Calculated properties

formula & symmetry & theory & remark & energy of formation [eV per atom] \\
\hline
AuAg4Sn & Amm2, orthorhombic & BEEF-vdW & doubtful: it includes the strain energy of another functional's geometry & 0.02 \\
Ba3Au4 & Immm, orthorhombic & PBEsol & - & -0.68 \\